| compound | system | theory | remark | 0 K thermochemical threshold energy [eV] |
|---|---|---|---|---|
| the gas-phase dissociative electron attachment e⁻ + Sn(hmds)(OH) → Sn(OH)⁻ + hmds | hmds: bis(trimethylsilyl)amido | PBE0-D3(BJ)//ωB97X-D3(BJ) | not checked against measurements | 2.52 |
| gas-phase dissociative ionization e⁻ + Y(OH)(OEt)2 → Y(OEt)2⁺ + OH + 2 e⁻ | - | B2GP-PLYP-D3(BJ)//ωB97X-D3(BJ) | not checked against measurements | 10.61 |
| gas-phase dissociative electron attachment e⁻ + ScPhCl2 → ScPhCl⁻ (rearranged) + Cl | - | r2SCAN-D4//ωB97X-D3(BJ) | not checked against measurements | 4.30 |
| reaction TeCl(NiPr₂)(g) + e⁻ → Te(NiPr₂)⁻(g) + Cl(g) | - | r2SCAN-D4//ωB97X-D3(BJ) | not checked against measurements | 1.33 |
| the gas-phase dissociative electron attachment e⁻ + WMe6 → WMe5⁻ + CH3 | - | CCSD(T)//ωB97X-D3(BJ) | not checked against measurements | 0.60 |
| gas-phase dissociative ionization e⁻ + Co(C2Me2)(CO)2(NO) → Co(C2Me2)(CO)2⁺ + NO + 2 e⁻ | C2Me2: 2-butyne | ωB97M-V//ωB97X-D3(BJ) | not checked against measurements; far from the other functionals; spin-contaminated | 7.34 |
| gas-phase dissociative electron attachment e⁻ + SnF(hmds) → Sn(hmds)⁻ + F | hmds: bis(trimethylsilyl)amido | PBE0-D3(BJ)//ωB97X-D3(BJ) | not checked against measurements | 3.98 |
| the gas-phase dissociative electron attachment e⁻ + ScH(OiPr)2 → ScH(OiPr) + OiPr⁻ | - | r2SCAN-D4//ωB97X-D3(BJ) | not checked against measurements | 3.26 |
| PH₂⁻ formation through loss of neutral NiPr₂ in DEA to gaseous PH₂(NiPr₂) | - | r2SCAN-D4//ωB97X-D3(BJ) | not checked against measurements | 1.26 |
| gas-phase dissociative electron attachment e⁻ + Ti(CH2tBu)Cl3 → Ti(CH2tBu)Cl2⁻ (rearranged) + Cl | - | B2GP-PLYP-D3(BJ)//ωB97X-D3(BJ) | not checked against measurements | 2.86 |
| gas-phase ion-pair formation e⁻ + NbCl5(SMe2) → NbCl4(SMe2)⁺ + Cl⁻ + e⁻ | - | B2GP-PLYP-D3(BJ)//ωB97X-D3(BJ) | not checked against measurements | 6.58 |
| gas-phase dissociative electron attachment e⁻ + P(NH2)(NHtBu)2 → P(NH2)(NHtBu) + NHtBu⁻ | - | B2GP-PLYP-D3(BJ)//ωB97X-D3(BJ) | not checked against measurements | 2.46 |